Computed values

At the ωB97M-V/SMD//B3LYP-D4 with no outer waters level, the VOF2(OH)2²⁻ ion in water solution (distorted trigonal bipyramidal, doublet) shows a minimum V–F Wiberg bond order of 0.42, a highest Wiberg bond index (WBI) between V and F of 0.44, a Wiberg bond index (WBI) of the V–oxo bond of 1.74 and a V–hydroxido Wiberg BO of 0.59.